Calculated properties

r²SCAN ΔSCF on r²SCAN+rVV10 geometries predicts that a C atom (bonded to O and 2 C, and to Ir of the surface; C-O 1.41 Å, C-C 1.44 to 1.50 Å, C-surface Ir 2.17 Å) of intact adsorbed acetylacetone (enol) on clean (111) surface of iridium (at a coverage of 0.98/nm²) (remark: not checked against measurements) has a core-level C 1s binding-energy shift (relative to C bonded to O and 2 C in gaseous Hacac, 1.31, 1.38 and 1.49 Å from its heavy neighbours, after adding the adsorbate-free surface's work function) of -1.53 eV, an initial-state part of the C 1s shift (relative to C bonded to O and 2 C in gaseous Hacac, 1.31, 1.38 and 1.49 Å from its heavy neighbours, after adding the adsorbate-free surface's work function) of 1.48 eV and a final-state (screening) part of the C 1s shift (relative to C bonded to O and 2 C in gaseous Hacac, 1.31, 1.38 and 1.49 Å from its heavy neighbours, after adding the adsorbate-free surface's work function) of -3.01 eV.
HSE06 ΔSCF on r²SCAN+rVV10 geometries predicts that a C atom (bonded to 2 H, C and Al; C-C 1.54 Å, C-Al 1.98 Å) of intact adsorbed Al(iBu)3 on α-cristobalite SiO2(101) with 4.9 single silanols per nm² (coverage 0.61 per nm²) (remark: not checked against measurements) has a core-level C 1s binding-energy shift (relative to C bonded to 2 H, C and Al in gaseous Al(iBu)3) of -0.94 eV.